Task: estimate the a collision-limit estimate on PBE0-D3(BJ) result for the gas-phase reaction ZnMe(NHtBu) → ZnMe + NHtBu (remark: not checked against measurements).
Answer: log10 of an upper bound on the high-pressure rate constant in s⁻¹ (200 °C) -16.1, log10 of an upper bound on the high-pressure rate constant in s⁻¹ (300 °C) -10.0 and log10 of an upper bound on the high-pressure rate constant in s⁻¹ (400 °C) -5.8

Task: estimate the PBEsol result for O interstitial at the 1/2⟨110⟩ edge dislocation in cubic rhodium (space group #225) (1/2⟨110⟩(111) slip system, dislocation line along ⟨112⟩, one defect every 9.3 Å along the dislocation).
Answer: distance from O to its nearest atom (in the bulk) 1.9 Å and Löwdin charge of O (in the bulk) -0.52 e

Q: What does RPBE on rescaled r2SCAN geometries give for a free-standing [111] nanowire (d = 1.55 nm) of cubic rhodium aluminide (space group #221) (74 atoms per unit cell, composition Al37Rh37) (remark: not checked against measurements)?
A: The excess energy over the bulk crystal (0 K) is 0.405 eV/atom and the excess energy per nominal surface area (0 K) is 1.85 J/m².

Task: estimate the RPBE on r2SCAN geometries result for an Ag(Si) center in hexagonal tantalum disilicide (space group #180) (chemical potentials bounded by the elemental phases or spontaneous vacancy formation, competing compounds not considered) (remark: not checked against measurements).
Answer: solution energy (Ta-rich, Ag from bulk Ag) 1.20 eV and solution energy (Si-rich, Ag from bulk Ag) 1.87 eV